Cu at the Σ9 (221)[1-10] symmetric tilt grain boundary in fcc Ir, substituting for Ir, 2.25 solute atoms per nm²
functional: r2SCAN + Landauer transport
remark: this method missed its lab check on pure metals' clean boundaries; may not be converged
ΔγGB (specific resistance change from the clean GB): 0.033 fΩ m²
area-specific resistance: 0.667 fΩ m²
1 − T̄ (T̄ = mean electron transmission probability): 56.7 %
Landauer conductance per unit area: 0.8494 ×10¹⁵ S/m²

silver at a Σ13 (431)[-111] symmetrical tilt grain boundary in body-centered cubic molybdenum, substituting for Mo, 3.95 solute atoms per nm²
functional: r2SCAN + Landauer transport
remark: this method missed its lab check on pure metals' clean boundaries; may not be converged
ΔγGB (specific resistance change from the clean GB): 0.115 fΩ m²
area-specific resistance: 0.926 fΩ m²
1 − T̄ (T̄ = mean electron transmission probability): 52.3 %
Landauer conductance per unit area: 0.5646 ×10¹⁵ S/m²